{"formula": "reaction Ir(C2H4)2(Cp)* → Ir(cyclo[CCHCHCHCH])(C2H4)2* + H* on Ir(211) precovered with 1.6 (Cp) per nm²", "case": "in-plane cell area 1.82 nm²", "xc": "RPBE//rev-vdW-DF2", "ETS relative to the gas-phase reactant [eV]": 1.21, "transition-state destabilisation relative to the clean surface, both energies referenced to the gas (positive = less stable) [eV]": 2.14}
{"formula": "the reaction Mo(C6H6)(CO)3* → Mo(C6H6)(CO)2* + CO* on Mo(110) precovered with 9.1 NH per nm²", "case": "1.75 nm² cell", "xc": "r2SCAN+rVV10//rev-vdW-DF2", "remark": "the same calculation in rev-vdW-DF2 missed its lab check on clean surfaces' barriers; the barrier may be too high, as the path starts above the reactants' lowest state; counts from the reactant's rearranged layer; the top may be too high, as its layer is in a higher form than the reactant's", "ETS relative to the gas-phase reactant [eV]": -3.00, "transition-state destabilisation relative to the clean surface, both energies referenced to the gas (positive = less stable) [eV]": 2.38}
{"formula": "the reaction Ru(CH3)Cp(CO)2* → Ru(CH3)Cp(CO)* + CO* on Ru(0001) precovered with 6.3 CH3 per nm²", "case": "1.59 nm² cell", "xc": "r2SCAN+rVV10//rev-vdW-DF2", "remark": "the same calculation in rev-vdW-DF2 missed its lab check on clean surfaces' barriers; the layer rearranges into a higher form than its reference, and a lower one may exist; the search may have missed a lower arrangement of the layer; any barrier to entering the layer is left out", "ETS relative to the gas-phase reactant [eV]": -1.29}
{"formula": "the reaction Al(acac)(CH3)2* → Al(acac)(CH3)* + CH3* on Ni(111)", "case": "acac: acetylacetonate", "xc": "r2SCAN+rVV10//rev-vdW-DF2", "remark": "the same calculation in rev-vdW-DF2 missed its lab check; DFT didn't follow the whole path", "ETS relative to the gas-phase reactant [eV]": -1.69}